{"formula": "rhombohedral Ta4Mo", "sg": "R-3m", "case": "ε_[11-20] = +2.25%, uniaxial", "xc": "DFT-PBEsol", "density of electronic states g(E) within roughly 0.2 eV on either side of the Fermi level [states/eV per atom]": 1.066, "ΔE vs. the undeformed cell [meV per atom]": 4.797, "σ (uniaxial, tension positive) [GPa]": 4.046}
{"formula": "tetragonal Au2In2BiSb", "sg": "P-4m2", "case": "+1% equibiaxial strain in (001)", "xc": "DFT-PBEsol", "density of electronic states g(E) within roughly 0.2 eV on either side of the Fermi level [states/eV per atom]": 0.359, "ΔE vs. the undeformed cell [meV per atom]": 1.574, "average in-plane stress (tensile positive) [GPa]": 1.005}
{"formula": "BaCdAu2Ga", "sg": "I-4m2", "xc": "DFT-PBEsol", "density of electronic states g(E) within roughly 0.2 eV on either side of the Fermi level [states/eV per atom]": 0.535, "Hill shear modulus [GPa]": 14.61, "VRH Young's modulus [GPa]": 40.84, "elastic stiffness coefficient c11 [GPa]": 82.93, "elastic stiffness coefficient c12 [GPa]": 52.04, "elastic stiffness coefficient c13 [GPa]": 61.10}
{"formula": "monoclinic In2AlAs3", "sg": "Cm", "case": "with the lattice vectors of In2AlSb3", "xc": "optPBE-vdW", "density of electronic states g(E) within roughly 0.2 eV on either side of the Fermi level [states/eV per atom]": 0.462}
{"formula": "orthorhombic HfTi2Rh2NiAl3", "sg": "Amm2", "xc": "DFT (r2SCAN)", "density of electronic states g(E) within roughly 0.2 eV on either side of the Fermi level [states/eV per atom]": 0.356}
{"formula": "orthorhombic chromium tetraboride", "sg": "Immm", "case": "-0.8% equibiaxial strain in (001)", "xc": "DFT (LDA)", "density of electronic states g(E) within roughly 0.2 eV on either side of the Fermi level [states/eV per atom]": 0.101}
{"formula": "CsCl-type LiPd", "sg": "Pm-3m", "case": "+2% equibiaxial strain in (111)", "xc": "DFT (r2SCAN)", "density of electronic states g(E) within roughly 0.2 eV on either side of the Fermi level [states/eV per atom]": 0.294, "⟨v_F⟩ [10⁵ m/s]": 8.548, "ΔE vs. the undeformed cell [meV per atom]": 4.813, "average in-plane stress (tensile positive) [GPa]": 2.964}
{"formula": "trigonal V2MoS5Te", "sg": "P3m1", "xc": "PBEsol+SOC", "density of electronic states g(E) within roughly 0.2 eV on either side of the Fermi level [states/eV per atom]": 0.422, "largest atomic spin magnetic moment [μ_B]": 0.781, "maximum magnitude of the site-projected orbital moment [μ_B]": 0.010}
{"formula": "tetragonal Hf2PdAu3", "sg": "P4mm", "xc": "AM05", "density of electronic states g(E) within roughly 0.2 eV on either side of the Fermi level [states/eV per atom]": 0.297}
{"formula": "tetragonal ZrSn2CuN", "sg": "P4/mmm", "xc": "r²SCAN+SOC", "remark": "doubtful", "density of electronic states g(E) within roughly 0.2 eV on either side of the Fermi level [states/eV per atom]": 0.416}
{"formula": "CaPdAu", "sg": "Imma", "xc": "DFT-PBEsol", "density of electronic states g(E) within roughly 0.2 eV on either side of the Fermi level [states/eV per atom]": 0.313, "Hill shear modulus [GPa]": 43.39, "VRH Young's modulus [GPa]": 114.5, "Drude ħω_p (rms average over x, y and z) [eV]": 4.087, "directionally averaged resistivity–mean free path product [10⁻¹⁶ Ω m²]": 20.14, "ν_VRH": 0.319}
{"formula": "body-centered cubic rubidium", "xc": "hybrid DFT (HSE06)", "density of electronic states g(E) within roughly 0.2 eV on either side of the Fermi level [states/eV per atom]": 0.760, "⟨v_F⟩ [10⁵ m/s]": 8.964}
{"formula": "tetragonal MgZr2Sn", "sg": "I4/mmm", "xc": "r²SCAN-L", "density of electronic states g(E) within roughly 0.2 eV on either side of the Fermi level [states/eV per atom]": 0.600, "⟨v_F⟩ [10⁵ m/s]": 4.185}
{"formula": "beta-MgAgSb", "sg": "P4/nmm", "xc": "DFT (LDA)", "density of electronic states g(E) within roughly 0.2 eV on either side of the Fermi level [states/eV per atom]": 0.150}
{"formula": "ZrCo2Sb2", "sg": "I4/mmm", "xc": "hybrid DFT (HSE06)", "density of electronic states g(E) within roughly 0.2 eV on either side of the Fermi level [states/eV per atom]": 0.300, "spin polarization P close to the Fermi level [%]": -33.36, "largest atomic spin magnetic moment [μ_B]": 1.024}
{"formula": "hexagonal barium disilicide", "sg": "P6/mmm", "xc": "PBEsol+U", "density of electronic states g(E) within roughly 0.2 eV on either side of the Fermi level [states/eV per atom]": 0.583, "⟨v_F⟩ [10⁵ m/s]": 5.671}
{"formula": "tetragonal PtPdAgSi", "sg": "P4mm", "xc": "DFT-PBEsol", "density of electronic states g(E) within roughly 0.2 eV on either side of the Fermi level [states/eV per atom]": 0.284, "⟨v_F⟩ [10⁵ m/s]": 7.136, "Hill shear modulus [GPa]": 46.93, "VRH Young's modulus [GPa]": 129.1, "elastic stiffness coefficient c11 [GPa]": 240.9, "elastic stiffness coefficient c12 [GPa]": 158.3}
{"formula": "orthorhombic SbO2At", "sg": "Cmcm", "xc": "rVV10", "density of electronic states g(E) within roughly 0.2 eV on either side of the Fermi level [states/eV per atom]": 0.510}
{"formula": "SnGeSi", "sg": "C2/m", "case": "-2.4% biaxial strain in the (100) plane", "xc": "rev-vdW-DF2", "density of electronic states g(E) within roughly 0.2 eV on either side of the Fermi level [states/eV per atom]": 0.048}
{"formula": "Hf3V2CN4", "sg": "P3m1", "case": "on the lattice of Nb3V2CN4", "xc": "hybrid DFT (HSE06)", "density of electronic states g(E) within roughly 0.2 eV on either side of the Fermi level [states/eV per atom]": 0.163, "spin polarization P close to the Fermi level [%]": 15.13}
{"formula": "tetragonal MoVIr2", "sg": "P4/mmm", "case": "with the lattice vectors of NbVIr2", "xc": "DFT-PBEsol", "density of electronic states g(E) within roughly 0.2 eV on either side of the Fermi level [states/eV per atom]": 0.907, "⟨v_F⟩ [10⁵ m/s]": 4.196, "Drude ħω_p (rms average over x, y and z) [eV]": 6.797, "intraband plasma frequency ω_p (E ∥ ab) [eV]": 7.290, "unscreened plasma frequency along c [eV]": 5.683, "directionally averaged resistivity–mean free path product [10⁻¹⁶ Ω m²]": 6.202}
{"formula": "IrRu3", "sg": "Pm-3m", "xc": "r²SCAN+rVV10", "density of electronic states g(E) within roughly 0.2 eV on either side of the Fermi level [states/eV per atom]": 0.906, "⟨v_F⟩ [10⁵ m/s]": 6.512, "Drude ħω_p (rms average over x, y and z) [eV]": 9.793, "directionally averaged resistivity–mean free path product [10⁻¹⁶ Ω m²]": 4.258}
{"formula": "FePt2Ni", "sg": "P4/mmm", "case": "+1% biaxial strain in the (001) plane, other dimensions held", "xc": "HSE03", "density of electronic states g(E) within roughly 0.2 eV on either side of the Fermi level [states/eV per atom]": 0.306, "spin polarization P close to the Fermi level [%]": -46.53, "largest atomic spin magnetic moment [μ_B]": 3.757, "ΔE vs. the undeformed cell [meV per atom]": 3.876, "average in-plane stress (tensile positive) [GPa]": 4.453}
{"formula": "MgLa3Y2", "sg": "P4/mmm", "case": "-0.75% uniaxial strain along [110]", "xc": "OFR2", "density of electronic states g(E) within roughly 0.2 eV on either side of the Fermi level [states/eV per atom]": 1.474, "ΔE vs. the undeformed cell [meV per atom]": 0.172, "σ (uniaxial, tension positive) [GPa]": -0.184}